DFT results

When Li5US5 in C2/m is calculated with r2SCAN, the computed smallest direct band-gap energy E_g,dir is 1.39 eV and the computed band gap including spin-orbit coupling is 1.04 eV.
We ran r²SCAN+U on Na3UCl7 in P1 and found that its computed smallest direct band-gap energy E_g,dir is 1.80 eV and its computed band gap including spin-orbit coupling is 1.61 eV.
We ran HSE06 on Sr3EuIrO6 in R-3c and found that its computed smallest direct band-gap energy E_g,dir is 1.67 eV.
When C6H38B2MgN18 in R-3 is calculated with HSE06, the computed smallest direct band-gap energy E_g,dir is 6.44 eV and the computed band gap including spin-orbit coupling is 6.31 eV.